Calculated properties

1. the third transition state in the aqueous cleavage of the Ta-O bond of TaO(OH)2-OTaO(OH)2 (a cluster model of Ta2O5) by H3PO4, 1 further explicit water, etchant at 1 mol/L, a path on which the metal first binds the new group; at this point: Ta-O breaks: ωB97M-V/SMD//B3LYP-D4 Ta(central)–O(leaving) Wiberg index 0.05, central Ta atomic charge (IAO) 2.04 e, IAO-derived partial atomic charge on the O being displaced -0.79 e